DFT results

formula & symmetry & method & r2SCAN-calculated lowest optical vibrational frequency at Γ (minus sign for imaginary modes) [cm^-1] & r2SCAN maximum zone-center phonon frequency without the nonanalytic correction [cm^-1] & min. cell-doubling phonon freq. (r2SCAN, imaginary as negative) [cm^-1] & softest unstable phonon frequency calculated with the r2SCAN functional (negative, or 0 if there is none) [cm^-1] & highest phonon frequency calculated with r2SCAN [cm^-1] & average phonon frequency (r2SCAN) [cm^-1] \\
\hline
rhombohedral Ba$_3$Ho$_2$O$_6$ & R$\bar{3}$c & r2SCAN, harmonic & 67 & 574 & 47 & 0 & 587 & 231 \\